r2SCAN+rVV10 run on R-3m As(0001) on Pnnm CaBr2(010) (remark: this method failed a lab check: work of separation) finished: interface separation energy = 0.170 J/m²
r2SCAN+rVV10 with HSE06 band edges run on 1L InSe on a Pt(110) electrode (remark: this method failed a lab check: a barrier's change between two contacts, against spectra) finished: Φ_Bn = 0.605 eV, Φ_Bp = 1.81 eV
HSE06 + SOC run on GaP0.125As0.875/Ga0.3125In0.6875P heterojunction, coherently strained to (110)-oriented GaAs finished: E_c(second layer) - E_c(first layer) = -0.00641 eV, E_v(first layer) - E_v(second layer) = 0.313 eV, calculated energy gap of the first layer = 1.39 eV, calculated energy gap of the second layer = 1.69 eV
r2SCAN+rVV10 run on Fm-3m LiH(100) on I-42m Cu2CdSnTe4(001) finished: interface separation energy = 0.512 J/m², minimum distance across the interface d_min = 1.62 angstrom, interfacial dipole = -1.11 eV
r2SCAN+rVV10 with HSE06 band edges run on ZrPtGe(001) contact to NaYS2(0001) (remark: this method failed a lab check: a barrier's change between two metals on one substrate) finished: Φ_Bn = 0.601 eV, Φ_Bp = 2.58 eV
r2SCAN+rVV10 run on Im-3m W(110) on Fd-3m LaRu2(110) finished: interface separation energy = 5.01 J/m², minimum distance across the interface d_min = 2.46 angstrom, Φ(film) − Φ(substrate) = 1.39 eV
r2SCAN+rVV10 run on CrSb(0001) deposited on Ag5SbS4(110) finished: minimum distance across the interface d_min = 2.37 angstrom, interfacial dipole = -2.22 eV
HSE06 + SOC run on Si/Ge0.40625Si0.59375 heterojunction, coherently strained to (001)-oriented Ge0.40625Si0.59375 finished: E_c(second layer) - E_c(first layer) = 0.345 eV, E_v(first layer) - E_v(second layer) = -0.221 eV, calculated energy gap of the first layer = 0.854 eV, calculated energy gap of the second layer = 0.978 eV
r2SCAN+rVV10 run on Pd(111)/LaGaO3(120) (orthorhombic perovskite type) (remark: this method failed a lab check: a work of adhesion's change between two substrates) finished: work of interfacial separation per unit area = 1.40 J/m², work of adhesion (limited to the metal's work of cohesion) = 1.40 J/m², wetting angle θ = 105 degrees
r2SCAN+rVV10 run on Zr2Se(010) deposited on ZrSe2(0001) (remark: this method failed a lab check: work of separation) finished: interface separation energy = 1.61 J/m²
r2SCAN+rVV10 run on NdSe(100) deposited on ScS(100) finished: interface separation energy = 0.646 J/m², minimum distance across the interface d_min = 2.89 angstrom, Φ(film) − Φ(substrate) = 0.0444 eV
an optimally tuned hybrid (PBE-based) run on SrBiS2F (P4/nmm) finished: SR exact-exchange weight from optimal tuning = 28.8 %, Wannier spread Ω of the orbital used for tuning = 2.28 Å²